Task: estimate the r2SCAN+SOC result for a neutral vacant magnesium site in tetragonal MgAgSn [I4/mmm] (supercell size: 30 atoms).
Answer: density of states N(E) averaged over approximately EF ± 0.4 eV 0.345 states/eV per atom

Task: estimate the HSE06 result for antimony incorporated on the bismuth sublattice in monoclinic Sr2In2Bi2As [C2/m] (on 1 of 8 sublattice sites).
Answer: density of states N(E) averaged over approximately EF ± 0.4 eV 0.267 states/eV per atom

Q: What does r2SCAN+D3(BJ) give for orthorhombic Y6Zn5Sn [Immm]?
A: The density of states N(E) averaged over approximately EF ± 0.4 eV is 0.655 states/eV per atom.

Q: What does HISS give for bismuth incorporated on the germanium sublattice in rhombohedral IrNiGe2Si2 [R-3m] (on 1 of 8 sublattice sites)?
A: The density of states N(E) averaged over approximately EF ± 0.4 eV is 0.179 states/eV per atom.

Task: estimate the MGGAC result for antimony incorporated on the nitrogen sublattice in orthorhombic Ga4NPAs2 [Pmm2] (on 1 of 4 sublattice sites) (remark: doubtful: the average over energy may be far from the value at the Fermi level itself, and can even change the other way).
Answer: density of states N(E) averaged over approximately EF ± 0.4 eV 0.011 states/eV per atom

Q: What does HSEsol give for Sr substituting for Ti in α-Ti [P63/mmc] (2.08% Sr)?
A: The density of states N(E) averaged over approximately EF ± 0.4 eV is 0.681 states/eV per atom.

Task: estimate the HISS result for phosphorus incorporated on the arsenic sublattice in cubic RuPdAs [F-43m] (on 1 of 16 sublattice sites).
Answer: density of states N(E) averaged over approximately EF ± 0.4 eV 0.321 states/eV per atom

Task: estimate the r²SCAN result for germanium incorporated on the indium sublattice in D022 Pd3In (on 1 of 8 sublattice sites).
Answer: density of states N(E) averaged over approximately EF ± 0.4 eV 0.446 states/eV per atom